{"formula": "Hf3SiO8", "sg": "Cmmm", "case": "Pmmn order", "xc": "r²SCAN", "E − E(Immm ordering) [meV per atom]": -5.701}
{"formula": "silver iron manganese oxide AgFeMnO4", "sg": "No. 74", "xc": "PET-OMat-S (machine-learned potential)", "remark": "not the ground state", "lowest q = 0 optical phonon frequency ν_opt (minus sign if imaginary) [cm-1]": 84.55}
{"formula": "cesium strontium lead chloride Cs2SrPbCl6", "sg": "No. 123", "xc": "GGA-PBE", "conduction-band effective mass [mₑ]": 0.35}
{"formula": "Nb-Fe-Co-Cu compound NbFeCo3Cu3", "sg": "No. 115", "case": "-2.4% uniaxial strain along [001]", "xc": "GGA-PBEsol", "strain averaged over the two transverse directions [%]": 0.944}